Computed values

PBEsol+D3(BJ) run on Ga2NP (P3m1) finished: density of electronic states g(E) within roughly 0.4 eV on either side of the Fermi level = 0.069 states/eV per atom
DFT-PBEsol run on Ni2PdSi4Ti (Pm), substitutional aluminum on the silicon site (site 3 of 4), x_Al = 12.5% finished: density of electronic states g(E) within roughly 0.4 eV on either side of the Fermi level = 0.593 states/eV per atom
DFT (r2SCAN) run on diamond cubic Sn, neutral native tin interstitial, supercell of 32 atoms finished: density of electronic states g(E) within roughly 0.4 eV on either side of the Fermi level = 0.102 states/eV per atom
revTPSS run on beta-tin Si, substitutional arsenic dopant, 1 out of 32 finished: density of electronic states g(E) within roughly 0.4 eV on either side of the Fermi level = 0.380 states/eV per atom